| compound | symmetry | system | theory | remark | result |
|---|---|---|---|---|---|
| IrLaSi$_3$ | #107 | iridium-site palladium, 1 in 5 | DFT-PBEsol | - | substitution energy 0.59 eV |
| NiRuSi$_4$ | #123 | - | DFT-PBEsol | - | volume 13.9 Å³/atom |
| SiO2 | P6322 | B substituting for Si, 1 in 12 | DFT-PBEsol | doubtful: the cell's symmetry or starting geometry may have kept it from a lower structure | largest spin moment on one atom 0.193 μB |
| monoclinic Li$_2$O$_3$Zr(010) slab | #15 | 4.5 Å film | DFT (r2SCAN) | doubtful: it includes the strain energy of another functional's geometry | surface energy 2.87 J/m2 |